the aluminum rhodium oxide Al4Rh2O9 (P6322) was studied in HSE, where its volume equals 10 Å³/atom.

Within r²SCANh, the barium zirconium titanium oxide Ba4Zr3TiO12 (I4mm) is found to have a magnetic moment of 0.0 μB/atom.

Zr8Ta3SbO26 (C2) was studied in r²SCAN, where its free path beyond which half of the heat is carried at 300 K by the Boltzmann equation in r2SCAN equals 26.8 nm, its mean lattice thermal conductivity with one isotope of each element at 300 K by the Boltzmann equation in r2SCAN equals 5.04 W/(m K) and its share of the heat-carrying phonons' scattering that is by four-phonon collisions at 300 K by the Boltzmann equation in r2SCAN equals 5.1 %.

Ag1 Al1 Ga1 K1 O4 (P21) was studied in r²SCAN+rVV10, where its density equals 4.64 g/cm³, its energy above competing phases equals 79 meV/atom and its cohesive energy equals 4.86 eV/atom.